Within PET-MAD-S 1.6 (machine-learned potential), CaMgS2 (Cmcm, #63) is found to have a total energy with respect to the R-3m structure of 72.02 meV atom⁻¹. Within LDA, AuAlS2 (P42/m) (remark: doubtful: it includes the strain energy of another functional's geometry) is found to have a total energy with respect to the R-3m structure of 134.0 meV atom⁻¹. Within r2SCAN, ordered SrSe0.5Te0.5 (R3m, #160) is found to have a total energy with respect to the R-3m structure of 78.66 meV atom⁻¹. Within PET-OMAD-S+D3(BJ) (machine-learned potential), NaN3 (C2/m) is found to have a total energy with respect to the R-3m structure of -0.70 meV atom⁻¹. Within MACE-MPA-0+D3(BJ) (machine-learned potential), SiP (P-3m1) is found to have a total energy with respect to the R-3m structure of 1.90 meV atom⁻¹. Within LDA, boron monoselenide (Fm-3m, #225) (remark: doubtful: it includes the strain energy of another functional's geometry) is found to have a total energy with respect to the R-3m structure of 1007 meV atom⁻¹. silver aluminium oxide (I-42d, #122) was studied in PBEsol, where its total energy with respect to the R-3m structure equals 146.8 meV atom⁻¹. ordered Mg0.5Cd0.5O (R3m, #160) was studied in RPA@r2SCAN, where its total energy with respect to the R-3m structure equals 93.31 meV atom⁻¹.